Calculated properties

crystal	space group	theory	result	measured
Ca2Zn4B4ON	Cmmm	r²SCAN	density 4.726 g/cm³; mean distance to the nearest neighbour 1.886 Å; lattice constant a 5.160 Å; lattice constant b 10.93 Å; lattice constant c 5.169 Å; mean distance from the Zn site to its 4 nearest neighbours 2.242 Å	-
InGa2Al3N6	P3m1	r²SCAN	density 5.026 g/cm³; mean distance to the nearest neighbour 1.922 Å; lattice constant a 3.195 Å; lattice constant c 15.66 Å; mean distance from the N site to its 4 nearest neighbours 1.960 Å	-
Rb2LuScS4	P2/m	r²SCAN	density 4.267 g/cm³; mean distance to the nearest neighbour 2.808 Å; lattice constant a 6.777 Å; lattice constant b 3.915 Å; lattice constant c 7.942 Å; β of the conventional cell 106.5 °	-
CO2	Ibam	GGA-PBEsol	density 3.111 g/cm³; mean distance to the nearest neighbour 1.374 Å; lattice constant a 4.136 Å; lattice constant b 9.069 Å; lattice constant c 7.516 Å; mean distance from the C site to its 4 nearest neighbours 1.390 Å	CO2 (solid, Pa-3): density 1.594 g/cm³ (173 K)
TaNSe	C2/m	HSE	density 7.287 g/cm³; mean distance to the nearest neighbour 2.106 Å; lattice constant a 13.21 Å; lattice constant b 3.836 Å; lattice constant c 9.886 Å; β of the conventional cell 94.68 °	-
Cd5S2SeTe2	I-4m2	r²SCAN	density 5.359 g/cm³; mean distance to the nearest neighbour 2.657 Å; lattice constant a 4.408 Å; lattice constant c 30.62 Å; mean distance from the Cd site to its 4 nearest neighbours 2.688 Å	-
La2Zn4AlGa3	C222	r²SCAN	density 6.590 g/cm³; mean distance to the nearest neighbour 2.668 Å; lattice constant a 6.031 Å; lattice constant b 10.72 Å; lattice constant c 6.044 Å; mean distance from the La site to its 16 nearest neighbours 3.343 Å	-
Y2S3	P-3m1	GGA-PBEsol	density 4.035 g/cm³; mean distance to the nearest neighbour 2.700 Å; lattice constant a 4.300 Å; lattice constant c 7.043 Å; mean distance from the S site to its first shell of neighbours 2.814 Å	Y2S3 (monoclinic, P21/m): density 3.87 g/cm³ (theoretical density)
Ba4Pb2BiAsSb2	Pm	r²SCAN	density 5.975 g/cm³; mean distance to the nearest neighbour 3.107 Å; lattice constant a 9.240 Å; lattice constant b 4.688 Å; lattice constant c 10.07 Å; β of the conventional cell 108.2 °	-
MgAg5	F-43m	GGA-PBEsol	density 8.526 g/cm³; mean distance to the nearest neighbour 2.841 Å; lattice constant a 7.601 Å; mean distance from the Mg site to its 16 nearest neighbours 3.186 Å	-
Be2Si2P3Sb	C2	HSE	density 3.283 g/cm³; mean distance to the nearest neighbour 2.223 Å; lattice constant a 11.71 Å; lattice constant b 5.272 Å; lattice constant c 5.281 Å; β of the conventional cell 116.3 °	-
Sr6Si2N	Fm-3m	r²SCAN	density 3.606 g/cm³; mean distance to the nearest neighbour 2.752 Å; lattice constant a 10.31 Å; mean distance from the Sr site to its first shell of neighbours 2.496 Å	-